Ca2C3 (Pnnm)
functional: DFT-PBEsol
formation energy: -0.13 eV atom⁻¹

V5Al3 (C2/m), substitutional tungsten on the vanadium site (W_V) (next to 4 Al and 8 V), 1/20 substitution
functional: HSE03+SOC
density of states within about 0.4 eV of the Fermi energy: 0.562 states/eV per atom

GaSe (C2/m), sheet, 2 layers
functional: PBEsol+D3(BJ)
valence band maximum below the vacuum level: 5.50 eV
observed: GaSe (phase not stated): ionisation energy = 5.4 eV

NaLuPd6O8 (Pm-3), neutral Pd interstitial, 32-atom cell, from the pure elements
functional: DFT-HSE06
remark: doubtful: it includes the strain energy of another functional's geometry
E_form: 4.15 eV

LaTlSeTe (R3m), (11-20) surface, 11.2 Å thick film
functional: HSE12s+SOC
theoretical band gap: 1.46 eV

Cs2CuAuCl2Br4 (I4/mmm), (1 0 0) surface, 11.2 Å thick film
functional: HSEsol
CBM depth below vacuum: 4.98 eV

Ni5Cu4 (I4/mmm)
functional: PBEsol+DMFT
highest long-lived on-site d-electron moment in the paramagnetic (PM) phase: 0.277 μ_B
maximum instantaneous local moment of a d shell: 1.010 μ_B
quasiparticle mass renormalisation: 2.057

Sr2CdSb2 (Cmc21), (110) surface, 9.1 Å film
functional: DFT-HSE06
E_surf: 0.73 J/m^2